Computed values

compound & case & functional & remark & result \\
\hline
clean Si(001)-2×1 covered by a two-atomic-layer Ge overlayer & reaction SiH4(g) → SiH3* + H* (dissociative adsorption) at the two atoms of one dimer (bare Ge and bare Ge), periodic surface cell, 2.36 nm² & transition-state theory on HSE06-D3(BJ)//r2SCAN+rVV10 & r2SCAN+rVV10 missed its lab check on barriers & log10 of the surface reaction rate constant in s⁻¹, starting from the adsorbed state, at 800 °C 8.8; log10 of the surface reaction rate constant in s⁻¹, starting from the adsorbed state, at 1000 °C 9.3 \\
amorphous Al2O3 with 7.2 F per nm² & etch step *AlF + HF(g) → *AlF-F + H (on 1 O) (HF splitting its H-F bond), at a site with one Al that starts bonded to F at 1.78, O at 1.80, O at 1.88, O at 1.88 and O at 1.88 Å, 1.11 nm² cell & transition-state theory on rev-vdW-DF2//r2SCAN+rVV10 & not checked against measurements; a lower path may exist; a surface atom is also pulled from its site; one patch of a glass that a learned potential made; one site of one small amorphous model; the surface is metastable, as it has a lower form & log10 k (k in s⁻¹, reaction from the adsorbed state, 25 °C) 6.5; log10 k (k in s⁻¹, reaction from the adsorbed state, 250 °C) 9.4; log10 k (k in s⁻¹, reaction from the adsorbed state, 600 °C) 10.9 \\